Computed values

Ti2Au6In (C2/m, no. 12) | r2SCAN | η of the EFG at In: 0.03
MgTi2CoIr2Ga2 (P-4m2, no. 115) | r2SCAN | η of the EFG at Ga: 0.64
La2NiIr2 (Immm, no. 71) | r2SCAN | η of the EFG at La: 0.23
Sr2MnTaO6 (P21/c) | r2SCAN+U | η of the EFG at Sr: 0.56 | η of the EFG at Mn: 0.09
Ni2Rh2Ir5 (C2/m) | r2SCAN | η of the EFG at Ni: 0.35
La2MnIr2 (Immm) | r2SCAN | η of the EFG at La: 0.21
YZr2RhPt2Zn3 (Amm2) | r2SCAN | η of the EFG at Rh: 0.44 | electric field gradient (EFG) Vzz at platinum nuclei: 28.1 ×10²¹ V/m² | η of the EFG at Pt: 0.36
Mg2Ni3Ir (P6_3/mmc, no. 194) | r2SCAN | η of the EFG at Ni: 0.14